First-principles data

6R-TaS2 (R3m), sheet, 2 layers
functional: r2SCAN
density of states within about 0.2 eV of the Fermi energy: 0.577 states/eV per atom

hexagonal germanium oxide, (0001) face, 5.8 Å thick
functional: PBE
⟨d$_{NN}$⟩: 1.729 angstrom
height difference between the highest and lowest nuclei in the film: 5.110 angstrom
shortest interatomic contact: 1.662 angstrom

Zn3Si2GeN6 (P31m)
functional: PBE
calculated ε(lowest unoccupied) − ε(highest occupied): 0.000 eV

SnZnSSe (R3m)
functional: rev-vdW-DF2
remark: doubtful
electron effective mass: 0.39 mₑ

C$_3$Hf$_2$Ta (P-3m1, No. 164), (10-10) face, 8.3 Å thick
functional: r2SCAN
E$_{vac}$ − E$_F$: 3.8 eV

Hf$_3$MoN$_6$Ti$_2$ (P-62m, No. 189)
functional: PET-MAD-S 1.6 (machine-learned potential)
isotropic shear modulus μ (Hill approximation): 194.0 GPa
Hill Young's modulus E$_H$: 461.8 GPa
maximum zone-centre vibrational frequency of the computational cell: 702.6 1/cm
ΔH$_{mix}$ relative to HfTiN$_2$ (P-6m2) and HfMoN$_2$ (P-6m2): -61.35 meV/atom
ν$_H$: 0.190
longitudinal wave velocity of the polycrystalline aggregate: 6.885 km s⁻¹

wurtzite gallium(III) arsenide, (10-10) face, 7.0 Å thick
functional: PBE
calculated minimum direct band gap: 1.134 eV
expt.: bulk GaAs (cubic, F-43m): band gap 1.4 eV (298 K)

PtAu (R-3m), neutral Au interstitial, 32-atom cell
functional: r2SCAN
remark: doubtful
density of states within about 0.4 eV of the Fermi energy: 0.597 states/eV per atom